{"compound": "molybdenum ditelluride", "system": "free-standing 2D crystal, biaxial in-plane strain ε = -1.2%", "method": "DFT-LDA", "computed electronic band gap [eV]": 1.20}
{"compound": "Ni₂MnO₃", "space_group": "No. 71", "method": "PBE+U", "net magnetic moment μ [μ_B/atom]": 0.00}
{"compound": "ordered BiSbS₁.₅Se₁.₅", "space_group": "No. 160", "system": "uniaxially strained by +0.5% along [1-100]", "method": "r2SCAN+D3(BJ)", "hole effective mass mh* harmonically averaged over directions [m0]": 0.342}
{"compound": "Ta₃Al₄C₆", "space_group": "No. 166", "method": "PET-OMat-S (machine-learned potential)", "enthalpy of formation [eV per atom]": -0.32}
{"compound": "CoTi", "space_group": "No. 123", "system": "9 GPa", "method": "DFT (PBEsol)", "remark": "doubtful", "net magnetic moment μ [μ_B/atom]": 0.21}
{"compound": "sinoite (disilicon dinitride oxide)", "system": "16 GPa", "method": "GW (G0W0 from PBE)", "computed electronic band gap [eV]": 7.80}
{"compound": "ordered PdGe₀.₅Si₀.₅", "space_group": "No. 31", "system": "-0.75% isotropic strain within the (001) plane", "method": "DFT (PBEsol)", "computed electronic band gap [eV]": 0.00}
{"compound": "LaNaSi₄", "space_group": "No. 47", "method": "PET-MAD-S 1.6 (machine-learned potential)", "enthalpy of formation [eV per atom]": -0.32}
{"compound": "ordered GeS₀.₂₅Se₀.₂₅Te₀.₅", "space_group": "No. 6", "method": "GLLB-SC", "computed electronic band gap [eV]": 0.59}
{"compound": "WMo3O12", "space_group": "Pm", "system": "-1.2% biaxial strain in the (001) plane", "method": "rVV10", "elastic strain energy [meV atom⁻¹]": 2.967, "mean in-plane stress (negative in compression) [GPa]": -3.093}
{"compound": "TaZrN2", "space_group": "P3m1", "method": "DFT (PBE)", "average DOS within approximately ±0.2 eV of the Fermi level [states/eV per atom]": 0.709, "average electron speed at the Fermi level [10⁵ m/s]": 2.895}
{"compound": "GeZrO3", "space_group": "Amm2", "method": "MS2", "computed lowest direct bandgap [eV]": 3.143}
{"compound": "ordered ZnSn₀.₅Si₀.₅O₃", "space_group": "No. 146", "method": "MACE-MPA-0+D3(BJ) (machine-learned potential)", "remark": "without LO-TO splitting", "maximum zone-center phonon frequency (no LO-TO splitting) [cm-1]": 677}
{"compound": "WV₂CN₂", "space_group": "No. 6", "method": "DFT (r2SCAN)", "average DOS within approximately ±0.2 eV of the Fermi level [states/eV per atom]": 0.275}
{"compound": "VTiO₄", "space_group": "No. 31", "system": "under +2.25% shear between [001] and [100]", "method": "PET-OMat-S (machine-learned potential)", "elastic strain energy [meV atom⁻¹]": 1.251, "tangential stress [GPa]": 1.038}
{"compound": "AlCrBe₄", "space_group": "No. 164", "method": "DFT (PBE)", "net magnetic moment μ [μ_B/atom]": 0.04}
{"compound": "cubic perovskite strontium ferrate(IV)", "space_group": "No. 221", "method": "MS2", "average DOS within approximately ±0.2 eV of the Fermi level [states/eV per atom]": 0.214, "spin polarisation in the vicinity of the Fermi level [%]": -30.36}
{"compound": "Hg₃Li", "space_group": "No. 194", "system": "+2.4% isotropic strain within the (0001) plane", "method": "DFT (PBEsol)", "computed electronic band gap [eV]": 0.00, "observed": "unstrained Hg3Li (DO_19, P63/mmc): band gap = 0 eV (a metal, no gap)"}
{"compound": "LiCH₃O₃", "space_group": "No. 33", "system": "-0.5% isotropic strain within the (001) plane", "method": "optB88-vdW", "electron band mass [m0]": 2.98}
{"compound": "ordered PbSi₂As₁.₅P₁.₅", "system": "free-standing 2D crystal", "method": "DFT (PBEsol)", "remark": "doubtful", "electron affinity (EA) [eV]": 4.49}
{"compound": "L11 CuPt", "system": "uniaxially strained by +2% along [0001]", "method": "MEAM (force field)", "atomic volume [Å^3/atom]": 13.9}
{"compound": "GaInO₃", "space_group": "No. 155", "system": "under biaxial strain of -2.25% in the (0001) plane, other dimensions fixed", "method": "HSE06@PBE", "computed electronic band gap [eV]": 3.28, "observed": "unstrained GaInO3 (β-Ga2O3 type, C2/m): band gap = 3.3 eV (approximate)"}
{"compound": "SnZrPbBaO₆", "space_group": "No. 25", "method": "DFT (PBE)", "electron band mass [m0]": 0.42}
{"compound": "Nb2AsP", "space_group": "Cm", "system": "-4.5% uniaxial strain along [100], other dimensions held", "method": "PET-MAD-S 1.6 (machine-learned potential)", "elastic strain energy [meV atom⁻¹]": 26.64, "σ (uniaxial, tension positive) [GPa]": -12.08}
{"compound": "MoTi₃Si₄", "space_group": "No. 6", "method": "DFT (PBE)", "enthalpy of formation [eV per atom]": -0.64}
{"compound": "NiFe₇", "space_group": "No. 187", "system": "uniaxially strained by -3% along [0001]", "method": "EAM (force field)", "elastic strain energy [meV atom⁻¹]": 3.332, "σ (uniaxial, tension positive) [GPa]": -3.555}
{"compound": "Al₂CuRh", "space_group": "No. 123", "method": "SevenNet-0 (machine-learned potential)", "remark": "doubtful: it relaxed to a cell whose proportions differ from the given one's by over 8%", "frequency of the lowest Γ-point optical mode (negative values denote imaginary frequencies) [cm-1]": 97.41}
{"compound": "ReMoO6", "space_group": "P4mm", "system": "on the lattice of WMoO6", "method": "DFT (PBEsol)", "bulk modulus [GPa]": 125}
{"compound": "Li₅PS₄Cl₂", "space_group": "No. 38", "system": "+0.5% isotropic strain within the (001) plane", "method": "PET-OMAD-S (machine-learned potential)", "atomic volume [Å^3/atom]": 18.2}
{"compound": "Sn₃CuO₄", "system": "free-standing 2D crystal", "method": "revPBE", "remark": "doubtful", "work function φ [eV]": 4.52}
{"compound": "NiScP", "space_group": "No. 216", "method": "DFT-LDA", "atomic volume [Å^3/atom]": 14.4}
{"compound": "AlGaZnO₄", "space_group": "No. 74", "system": "+1% isotropic strain within the (001) plane", "method": "DFT (PBEsol)", "remark": "doubtful", "hole effective mass mh* harmonically averaged over directions [m0]": 1.528}